{"formula": "ZnLi3", "sg": "Fm-3m", "case": "with the lattice vectors of Li3Au", "xc": "PET-MAD-S 1.6 (machine-learned potential)", "bulk modulus K [GPa]": 28}
{"formula": "wurtzite AlAs", "sg": "P63mc", "xc": "PBE", "bulk modulus K [GPa]": 67, "observed": "AlAs (zincblende, F-43m): bulk modulus = 77 GPa"}